We ran LDA on Ba6MgZnO8 in R32 (remark: doubtful: it includes the strain energy of another functional's geometry) and found that its mixing energy relative to Ba<sub>3</sub>ZnO<sub>4</sub> and Ba<sub>3</sub>MgO<sub>4</sub> in the R-3c structure is 0.186 meV atom⁻¹.